{"compound": "V₂NiAl", "space_group": "P4/mmm", "method": "r2SCAN", "interband ε2 (0.5 eV)": 68, "interband ε2 (0.75 eV)": 37, "interband ε2 (1 eV)": 26, "interband ε2 (1.25 eV)": 24, "interband ε2 (1.5 eV)": 24, "interband ε2 (2 eV)": 24}
{"compound": "MgRh₃B", "space_group": "Imm2", "method": "r2SCAN", "interband ε2 (3 eV)": 11, "interband ε2 (5 eV)": 5.9}
{"compound": "LaPd₆Te₂", "space_group": "I4mm", "method": "r2SCAN", "interband ε2 (3 eV)": 12, "interband ε2 (5 eV)": 7.6}
{"compound": "HfRuAl", "space_group": "P-62m", "method": "r2SCAN", "interband ε2 (3 eV)": 18, "interband ε2 (5 eV)": 12}
{"compound": "Mg₃ZrPt₄", "space_group": "Pmma", "method": "r2SCAN", "interband ε2 (0.5 eV)": 46, "interband ε2 (0.75 eV)": 56, "interband ε2 (1 eV)": 54, "interband ε2 (1.25 eV)": 37, "interband ε2 (1.5 eV)": 27, "interband ε2 (2 eV)": 20}
{"compound": "LaNiGa₂Al₄", "space_group": "P4/mmm", "method": "r2SCAN", "interband ε2 (0.5 eV)": 44, "interband ε2 (0.75 eV)": 40, "interband ε2 (1 eV)": 29, "interband ε2 (1.25 eV)": 27, "interband ε2 (1.5 eV)": 26, "interband ε2 (2 eV)": 20}
{"compound": "Zr2Ta3W", "space_group": "R-3m", "method": "r2SCAN", "interband ε2 (0.5 eV)": 92, "interband ε2 (0.75 eV)": 59, "interband ε2 (1 eV)": 35, "interband ε2 (1.25 eV)": 31, "interband ε2 (1.5 eV)": 25, "interband ε2 (2 eV)": 26}
{"compound": "AgZnIn", "space_group": "P3m1", "method": "r2SCAN", "interband ε2 (0.5 eV)": 102, "interband ε2 (0.75 eV)": 68, "interband ε2 (1 eV)": 36, "interband ε2 (1.25 eV)": 17, "interband ε2 (1.5 eV)": 9.8, "interband ε2 (2 eV)": 16}
{"compound": "YRuAsO", "space_group": "P4/nmm", "method": "r2SCAN", "interband ε2 (0.5 eV)": 3.6, "interband ε2 (0.75 eV)": 4.9, "interband ε2 (1 eV)": 4.8, "interband ε2 (1.25 eV)": 4.9, "interband ε2 (1.5 eV)": 4.2, "interband ε2 (2 eV)": 14}
{"compound": "CaPtAl2Si", "space_group": "I4mm", "method": "r2SCAN", "interband ε2 (3 eV)": 16, "interband ε2 (5 eV)": 7.6}
{"compound": "ordered Ba₀.₅Sr₀.₅Ga₀.₅Al₀.₅", "space_group": "Amm2", "method": "r2SCAN", "interband ε2 (3 eV)": 7.0, "interband ε2 (5 eV)": 4.0}
{"compound": "YPt₂Al₅", "space_group": "Immm", "method": "r2SCAN", "interband ε2 (0.5 eV)": 26, "interband ε2 (0.75 eV)": 26, "interband ε2 (1 eV)": 25, "interband ε2 (1.25 eV)": 29, "interband ε2 (1.5 eV)": 31, "interband ε2 (2 eV)": 25}
{"compound": "Au (gold)", "space_group": "R-3m", "method": "r2SCAN", "interband ε2 (0.5 eV)": 0.00, "interband ε2 (0.75 eV)": 0.00, "interband ε2 (1 eV)": 0.00, "interband ε2 (1.25 eV)": 0.00, "interband ε2 (1.5 eV)": 0.00, "interband ε2 (2 eV)": 0.50}
{"compound": "BaTiSe₂S", "space_group": "P4/mmm", "method": "r2SCAN+rVV10", "interband ε2 (3 eV)": 4.1, "interband ε2 (5 eV)": 8.2}
{"compound": "MoNi₄Pd₃", "space_group": "I4/mmm", "method": "r2SCAN", "interband ε2 (0.5 eV)": 127, "interband ε2 (0.75 eV)": 104, "interband ε2 (1 eV)": 88, "interband ε2 (1.25 eV)": 62, "interband ε2 (1.5 eV)": 41, "interband ε2 (2 eV)": 35}
{"compound": "Y8PtSe3S4", "space_group": "R-3m", "method": "r2SCAN", "interband ε2 (0.5 eV)": 51, "interband ε2 (0.75 eV)": 42, "interband ε2 (1 eV)": 29, "interband ε2 (1.25 eV)": 18, "interband ε2 (1.5 eV)": 10, "interband ε2 (2 eV)": 6.2}
{"compound": "eta-W₆Ni₆C", "method": "r2SCAN", "interband ε2 (3 eV)": 20, "interband ε2 (5 eV)": 11}
{"compound": "Zr₄RhAl", "space_group": "I422", "method": "r2SCAN", "interband ε2 (3 eV)": 14, "interband ε2 (5 eV)": 10}
{"compound": "La₂Al₃Si₄", "space_group": "Cmce", "method": "r2SCAN", "interband ε2 (3 eV)": 22, "interband ε2 (5 eV)": 8.1}
{"compound": "Cs3NaPb2F9", "space_group": "P-3m1", "method": "r2SCAN", "interband ε2 (0.5 eV)": 0.00, "interband ε2 (0.75 eV)": 0.24, "interband ε2 (1 eV)": 1.8, "interband ε2 (1.25 eV)": 1.9, "interband ε2 (1.5 eV)": 1.7, "interband ε2 (2 eV)": 0.35}
{"compound": "Ni₂CoS₄", "space_group": "Imma", "method": "r2SCAN", "interband ε2 (0.5 eV)": 41, "interband ε2 (0.75 eV)": 24, "interband ε2 (1 eV)": 27, "interband ε2 (1.25 eV)": 28, "interband ε2 (1.5 eV)": 23, "interband ε2 (2 eV)": 19}
{"compound": "Rh₂Zn₂Ga", "space_group": "P4/mbm", "method": "r2SCAN", "interband ε2 (3 eV)": 13, "interband ε2 (5 eV)": 10}
{"compound": "Sr₄MgFe₃O₁₂", "space_group": "Im-3m", "method": "r2SCAN+U", "interband ε2 (3 eV)": 8.2, "interband ε2 (5 eV)": 1.7}
{"compound": "MgAuZn", "space_group": "P-62m", "method": "r2SCAN", "interband ε2 (0.5 eV)": 206, "interband ε2 (0.75 eV)": 92, "interband ε2 (1 eV)": 69, "interband ε2 (1.25 eV)": 39, "interband ε2 (1.5 eV)": 24, "interband ε2 (2 eV)": 15}